DFT results

Within HSE06, missing N atom near the interface of a HfO2 film on GaN(0001) (6.2 Å into the GaN from interface 2, the N face, (000-1), of GaN against HfO2, total charge +2, reaction: H in the N vacancy → the vacancy + H on a nearby anion) (remark: one path at one site in one model; an end point may not be fully relaxed; the path dips below its end; the products have a lower arrangement; not checked against measurements) is found to have a total-energy change from initial to final state of 1.41 eV.

Within r²SCAN+rVV10, a Si dangling bond (backed by two Si and one Ge, a centre of the Pb family) near the interface of SiO2 on biaxially strained Si0.5Ge0.5(001) (in-plane lattice constant of Si) (0.9 Å into the Si0.5Ge0.5 from interface 1, total charge 0, reaction: Si• + HF → Si-F + H) (remark: one path at one site in one model; the released atom ends up bonded, not free; an end point may not be fully relaxed; the path dips below its end; not checked against measurements) is found to have a total-energy change from initial to final state of -0.06 eV.